Computed values

DFT-LDA predicts that CaGe₂ (P6/mmm, #191) (remark: doubtful: it includes the strain energy of another functional's geometry) has a heat of formation of -0.45 eV/atom.

GGA-PBEsol gives HfO₆Pb₂Ru (I4mm, #107) a heat of formation of -1.78 eV/atom.

rSCAN predicts that Ge₂HfO₈Si (C2, #5) (remark: doubtful: it includes the strain energy of another functional's geometry) has a heat of formation of -2.42 eV/atom.

GGA-PBEsol gives Al₆CoNi₃Rh₂ (Pmm2, #25) a heat of formation of -0.78 eV/atom.

GGA-PBEsol gives Co₂Fe₃Mn₇ (P4̄m2, #115) a heat of formation of 0.00 eV/atom.

r²SCAN predicts that Mo3Co3SnGeSi2 (Pm) (remark: doubtful: it includes the strain energy of another functional's geometry) has a heat of formation of -0.01 eV/atom.

MACE-MPA-0 (machine-learned potential) predicts that ordered Hf₀.₇₅Ti₀.₂₅S₂ (Pmm2, #25) has a heat of formation of -1.40 eV/atom.

GGA-PBE gives Al₄LuNi (Cmcm, #63) a heat of formation of -0.52 eV/atom.

GGA-PBEsol gives AgGe₃La₂Si₃ (Amm2, #38) a heat of formation of -0.38 eV/atom.

GGA-PBE gives Ba2LaAg3O6 (P4/mmm) (remark: doubtful: it includes the strain energy of another functional's geometry) a heat of formation of -1.67 eV/atom.

revPBE gives Fe₄Pt (I4/mmm, #139) (remark: doubtful: it includes the strain energy of another functional's geometry) a heat of formation of -0.10 eV/atom.

GGA-PBE predicts that Rh3Co2Sn2P (Pbam) has a heat of formation of -0.28 eV/atom.

r²SCAN predicts that N₃O₄Sc₃Si₂ (I4̄m2, #119) has a heat of formation of -2.35 eV/atom.

LAK gives AuPdSn₈ (C222, #21) a heat of formation of 0.10 eV/atom.

GGA-PBEsol gives AlCuIr (Fmmm, #69) a heat of formation of -0.07 eV/atom.

GGA-PBEsol gives Ca₂GaSb (Amm2, #38) a heat of formation of -0.73 eV/atom.

PBE+D3 predicts that In3GaAl2N6 (P3m1) (P3m1 order with 0% unlike pairs) (remark: doubtful: it includes the strain energy of another functional's geometry) has a heat of formation of -0.60 eV/atom.

r²SCAN predicts that AlLa₂Pb₂Pt (Imm2, #44) (remark: doubtful: it includes the strain energy of another functional's geometry) has a heat of formation of -0.70 eV/atom.

DFT-LDA predicts that B₂P₃Sb (Cmcm, #63) (remark: doubtful: it includes the strain energy of another functional's geometry) has a heat of formation of 0.31 eV/atom.

GGA-PBE gives B2 CoFe (Pm3̄m, #221) a heat of formation of -0.07 eV/atom.

MACE-MPA-0 (machine-learned potential) gives Co₆TaV (P6̄m2, #187) a heat of formation of -0.16 eV/atom.

SevenNet-0 (machine-learned potential) predicts that CN₂Zr₃ (P3̄m1, #164) has a heat of formation of -1.46 eV/atom.

GGA-PBEsol predicts that CrPbSTe (R3m, #160) (remark: not the ground state) has a heat of formation of -0.29 eV/atom.

SCAN gives C₄SiTi₃ (P4̄3m, #215) (remark: doubtful: it includes the strain energy of another functional's geometry) a heat of formation of -0.20 eV/atom.

r²SCAN+rVV10 predicts that CRe₂SiY (Cmcm, #63) (remark: doubtful: it includes the strain energy of another functional's geometry) has a heat of formation of -0.55 eV/atom.

DFT-LDA gives Ga₂Ge₂Te₅ (P3̄m1, #164) (remark: doubtful: it includes the strain energy of another functional's geometry) a heat of formation of -0.08 eV/atom.

PET-OMat-S (machine-learned potential) predicts that PbSSeZn (R3m, #160) has a heat of formation of -0.56 eV/atom.

GGA-PBEsol predicts that FScTe₃Zn₂ (P6̄m2, #187) has a heat of formation of -1.02 eV/atom.

rev-vdW-DF2 predicts that PSe₃Si (C2/m, #12) has a heat of formation of -0.05 eV/atom.

WC predicts that CsCl-type RhTi has a heat of formation of -0.73 eV/atom. Measurements on RhTi (phase not stated) find a formation enthalpy of -143 kJ/mol, or -0.741 eV/atom (calorimetry at 1400 K, high-temperature mixing calorimetry).

DFT-LDA predicts that Na2GeO3 (Cmc21) (remark: doubtful: it includes the strain energy of another functional's geometry) has a heat of formation of -2.00 eV/atom.

GGA-PBE predicts that CHf₅N₄ (R3̄m, #166) has a heat of formation of -1.71 eV/atom.